{"formula": "Al2 B1 In1 N4", "sg": "P-42m", "xc": "r²SCAN50", "theoretical VBM–CBM gap [eV]": 6.25}
{"formula": "Ba2ScAuO4", "sg": "P4/mmm", "xc": "DFT-PBEsol", "remark": "without LO-TO splitting", "highest Γ-point phonon frequency [1/cm]": 688}
{"formula": "Au1 O2 Rb1", "sg": "Cmcm", "xc": "PET-OMat-S (machine-learned potential)", "directionally averaged lattice thermal conductivity κL at 300 K [W m-1 K-1]": 3.745, "mean phonon thermal conductivity κph at 300 K, excluding phonon-isotope scattering [W m-1 K-1]": 3.752}
{"formula": "sodium tetrathiotantalate", "sg": "P-43m", "xc": "DFT (LDA)", "directionally averaged hole effective mass (harmonic mean) [m_e]": 3.747}
{"formula": "Ba2 P1", "sg": "Pnnm", "xc": "DFT-r2SCAN", "formation energy per atom [eV atom⁻¹]": -0.98}
{"formula": "Cs1 Ir1 O2", "sg": "R-3m", "xc": "DFT-PBEsol", "Voigt–Reuss–Hill shear modulus [GPa]": 79.82, "isotropic Young's modulus in the Voigt–Reuss–Hill (VRH) scheme [GPa]": 198.9, "elastic modulus C11 [GPa]": 329.9, "elastic modulus C12 [GPa]": 77.30, "elastic modulus C13 [GPa]": 56.06}
{"formula": "Cl6 Cu2 Sn1", "sg": "R3", "case": "+3% biaxial strain in the (0001) plane, other dimensions held", "xc": "HSE06+D3(BJ)", "frequency of the lowest Γ-point optical mode (negative values denote imaginary frequencies) [1/cm]": 59.91}
{"formula": "TiSnS3Se", "sg": "C2/m", "xc": "rSCAN", "DOS within ~0.4 eV of EF [states/eV per atom]": 0.157}
{"formula": "Nb1 Si2 Ti1", "sg": "Pmc2₁", "xc": "DFT-PBEsol", "bulk resistivity at room temperature [μΩ·cm]": 32.9}
{"formula": "SrCaSb4", "sg": "P-1", "case": "-1% biaxial strain in the (001) plane", "xc": "DFT-r2SCAN", "DOS within ~0.4 eV of EF [states/eV per atom]": 0.243, "ΔE vs. the undeformed cell [meV/atom]": 1.556, "average of the two in-plane principal stresses (tension taken as positive) [GPa]": -0.825}
{"formula": "Ga1 Mg3 O1", "sg": "Pm-3m", "xc": "DFT-PBEsol", "formation energy per atom [eV atom⁻¹]": -1.01}
{"formula": "Ti2Nb4N3", "sg": "Cm", "xc": "mBEEF", "formation energy per atom [eV atom⁻¹]": -1.12}
{"formula": "Hf1 O4 W1", "sg": "I4₁md", "xc": "DFT-r2SCAN", "remark": "without LO-TO splitting", "highest Γ-point phonon frequency [1/cm]": 736}
{"formula": "ScPt2Zn2Ga2", "sg": "R-3m", "xc": "DFT-PBEsol", "cell volume per atom [Å³ per atom]": 16.0}
{"formula": "Mg3Pt2Au", "sg": "P4/mmm", "case": "+0.75% biaxial strain in the (110) plane", "xc": "DFT-r2SCAN", "DOS within ~0.2 eV of EF [states/eV per atom]": 0.234, "ΔE vs. the undeformed cell [meV/atom]": 0.949, "average of the two in-plane principal stresses (tension taken as positive) [GPa]": 1.228}
{"formula": "CsLiCl2", "sg": "P4/nmm", "xc": "DFT (LDA)", "cell volume per atom [Å³ per atom]": 25.8}
{"formula": "As2 Ga5 In1 P4", "sg": "P3m1", "xc": "r²SCAN50", "theoretical smallest valence-to-conduction band gap at the same k-point [eV]": 3.716}
{"formula": "Ag2 Al2 Cd1 S8 Zn3", "sg": "P1", "xc": "DFT-r2SCAN", "density [g/cm^3]": 4.105, "mean nearest-neighbor separation [Å]": 2.322, "lattice parameter a [Å]": 6.412, "b [Å]": 6.672, "c-axis lattice parameter [Å]": 7.892, "mean interatomic distance between aluminum and its 4 nearest neighbouring atoms [Å]": 2.259}
{"formula": "antimony(III) oxyfluoride", "sg": "R-3m", "xc": "DFT-HSE06", "theoretical VBM–CBM gap [eV]": 4.62}
{"formula": "CaPbF6", "sg": "R-3", "xc": "DFT-r2SCAN", "remark": "without LO-TO splitting", "highest Γ-point phonon frequency [1/cm]": 551}
{"formula": "Ag1 Ni7", "sg": "Fm-3m", "xc": "DFT-HSE06", "remark": "doubtful: the cells may be in different spin or electronic states, so their differences needn't come from the stated change; without LO-TO splitting", "highest Γ-point phonon frequency [1/cm]": 288}
{"formula": "Ca1 Li2 Na2 P2", "sg": "R-3m", "case": "-0.8% uniaxial strain along [1-100]", "xc": "RS-DDH", "theoretical smallest valence-to-conduction band gap at the same k-point [eV]": 2.179}
{"formula": "Pt1 S6 Se2 Sn3", "sg": "P3m1", "case": "-2.4% uniaxial strain along [11-20]", "xc": "r²SCAN+D3(BJ)", "lattice parameter a [Å]": 3.664, "c-axis lattice parameter [Å]": 23.70, "density [g/cm^3]": 5.518, "mean nearest-neighbor separation [Å]": 2.531, "shortest bond length from Sn to its first coordination sphere [Å]": 2.548, "maximum distance from Sn to its first-shell neighbors [Å]": 2.670}
{"formula": "Be1 Hg1 Mg1 S3", "sg": "Imm2", "case": "-3% biaxial strain in the (001) plane", "xc": "DFT (LDA)", "cell volume per atom [Å³ per atom]": 19.3}